When Pd (Fm-3m) is measured, the bulk modulus is 180.8 GPa (fcc). PBE predicts that face-centered cubic palladium has a bulk elastic modulus of 168 GPa.